First-principles data

- Ta2V3 (space group Fmmm), at 8 GPa: rev-vdW-DF2 average volume per atom 14.7 A^3/atom
- Mn2IrGe (space group P4/mmm): r²SCAN average volume per atom 14.1 A^3/atom
- Hf5ZrAuSn (space group Pmm2): GGA-PBEsol average volume per atom 20.3 A^3/atom
- AgCuZnSiSe4 (space group I-4), -1% biaxial strain in the (100) plane: HSE12 average volume per atom 22.7 A^3/atom
- InGa2NPAs (space group P1): HSE average volume per atom 19.1 A^3/atom
- TiNb2C2 (space group Immm): HISS+SOC average volume per atom 12.6 A^3/atom
- Ta4Rh (space group I4/m): optB88-vdW average volume per atom 17.3 A^3/atom
- MgTi5Al2 (space group Cmmm): GGA-PBEsol average volume per atom 16.6 A^3/atom